Hf(NH₂)Cl₃* → Hf(NH₂)Cl₂* + Cl* on Hf/N-terminated HfN(100) by optB88-vdW//rev-vdW-DF2 (remark: this method puts whole depositions too far uphill; the program warned about an electronic state) -> reaction energy (each species adsorbed separately) 0.79 eV
second transition state in the aqueous cleavage of the Si-O bond of Si(OSiH3)3-OH (a cluster model of SiO2) by HF with H3PO4, 3 further explicit waters, etchant at 1 mol/L, its parts already together, associative path; at this point: H transfer by B3LYP-D4/C-PCM -> Si-O distance (bond to the leaving group) 1.695 Å, magnitude of the imaginary frequency 515 cm-1
Si-I, arsenic–platinum complex (As_Si–Pt_Si), charge 0, spin 1/2, about Cs symmetry, nucleus: Si with 1 Pt at 2.33 Å and 3 Si at 2.33 to 2.40 Å, 2.33 Å from the atom with the most spin, mean of 2 alike by HSE (remark: the isotropic part lacks core polarization) -> isotropic ²⁹Si hyperfine coupling a -93.7 MHz, axial ²⁹Si hyperfine coupling b (A∥ = a + 2b) -16.8 MHz
tetragonal BaTiO₃, phosphorus dopant on a titanium site by r²SCAN with HSE06 band edges (remark: the perfect host is probably unstable at 0 K; this method missed its lab check) -> highest stable charge 1 e, lowest stable charge 0.00 e